| formula | symmetry | case | functional | remark | p-orbital spin population in the atom's PAW sphere [electrons] |
|---|---|---|---|---|---|
| tetragonal GeO2 | - | Al(Ge)-Al(Ge), charge 0, spin 1, about Cs symmetry, nucleus: O with 2 Ge at 1.85 to 1.89 Å and 1 Al at 1.89 Å, 2.67 Å from the atom with the most spin, mean of 2 alike | HSE | - | 0.032 |
| alpha-Al2O3 | - | Ca(Al)-La(Al), charge 0, spin 1/2, about C1 symmetry, nucleus: O with 4 Al at 1.84 to 1.98 Å, 2.74 Å from the atom with the most spin | HSE | - | 0.017 |
| α-GaN | - | Ca(Ga)-Mg(Ga), charge 0, spin 1, about C1 symmetry, nucleus: N with 3 Ga at 1.95 to 1.99 Å and 1 Ca at 2.27 Å, 3.85 Å from the atom with the most spin | HSE | - | 0.494 |
| rutile TiO2 | #136 | point defect Mn(Ti), charge +1, spin 2, about C1 symmetry, nucleus: O with 1 Mn at 1.96 Å and 2 Ti at 2.19 Å, 1.96 Å from the atom with the most spin | HSE | a lower, rearranged state exists | 0.679 |
| rutile SnO2 | #136 | point defect Zn(Sn), charge 0, spin 1, about C2v symmetry, nucleus: O with 2 Sn at 2.03 Å and 1 Zn at 2.08 Å, 2.92 Å from the atom with the most spin, mean of 2 alike | HSE | a lower, rearranged state exists | 0.026 |
| β-Si3N4 | - | Mg(Si)-Si(N), charge 0, spin 1/2, on the N site with 3 Si at a mean 1.73 Å, about Cs symmetry, nucleus: N with 3 Si at 1.72 to 1.76 Å, 1.76 Å from the atom with the most spin, mean of 2 alike | HSE | - | 0.028 |
| MgO | Fm-3m | F on O's site next to Ti on Mg's site, charge 0, spin 3/2, about Cs symmetry, nucleus: O with 5 Mg at 2.05 to 2.11 Å and 1 Ti at 2.23 Å, 2.23 Å from the atom with the most spin | HSE | - | 0.007 |
| monoclinic ZrO2 | P21/c | Si on Zr's site next to a vacancy of O, charge -1, spin 1/2, on the O site with 3 Zr at a mean 2.09 Å, about C1 symmetry, nucleus: O with 3 Zr at 2.06 to 2.15 Å, 2.95 Å from the atom with the most spin | HSE | - | 0.004 |
| HfZrO4 | Pc | C on O's site next to Sr on Hf's site, polar orthorhombic phase, Hf and Zr in alternate (001) planes, charge -1, spin 1/2, on the O site with 2 Hf and 1 Zr at a mean 2.11 Å, about C1 symmetry, nucleus: O with 1 C at 1.45 Å, 2 Zr at 2.27 to 2.28 Å and 2 Hf at 2.28 to 2.60 Å, 1.45 Å from the atom with the most spin | HSE | - | 0.055 |
| ferroelectric orthorhombic HfO2 | - | F(O)-F(O), charge -1, spin 1/2, on the O site with 3 Hf at a mean 2.10 Å and the O site with 4 Hf at a mean 2.18 Å, about C1 symmetry, nucleus: O with 3 Hf at 2.02 to 2.18 Å, 2.18 Å from the atom with the most spin | HSE | this charge is never the stable one; the electron may be partly the host's own | 0.014 |
| wurtzite AlN | #186 | Zn(Al)-V(N), charge +1, spin 1/2, about Cs symmetry, nucleus: N with 4 Al at 1.85 to 1.91 Å, 1.85 Å from the atom with the most spin, mean of 2 alike | HSE | - | 0.018 |
| zircon-type HfSiO4 | - | B(Si)-Ti(Hf), charge 0, spin 1/2, about Cs symmetry, nucleus: O with 1 Ti at 2.03 Å, 1 B at 2.27 Å and 1 Hf at 2.31 Å, with the most spin | HSE | a lower, rearranged state exists | 0.736 |
| alpha-quartz SiO2 | - | C(Si)-Zr(Si), charge +1, spin 1/2, about C1 symmetry, nucleus: O with 2 Si at 1.60 to 1.63 Å, 2.52 Å from the atom with the most spin | HSE | - | 0.056 |
| B4 ZnO | - | Mg(Zn)-Sn(Zn), charge +1, spin 1/2, about Cs symmetry, nucleus: O with 1 Sn at 2.03 Å and 3 Zn at 2.04 Å, 2.03 Å from the atom with the most spin | HSE | probably depends on the cell's size | 0.044 |
| h-BN | #194 | point defect Al(B), at the measured lattice, charge -1, spin 1/2, about Cs symmetry, nucleus: N with 2 B at 1.41 Å and 1 Al at 1.78 Å, 3.63 Å from the atom with the most spin, mean of 2 alike | HSE | this charge is never the stable one | 0.004 |
| tetragonal SrTiO3 | #140 | point defect Ag(Ti), charge 0, spin 1/2, about C1 symmetry, nucleus: O with 1 Ag at 1.97 Å, 1 Ti at 2.03 Å and 3 Sr at 2.60 to 2.77 Å, 1.97 Å from the atom with the most spin | HSE | this charge is never the stable one; some of the distortion may be the host's own | 0.036 |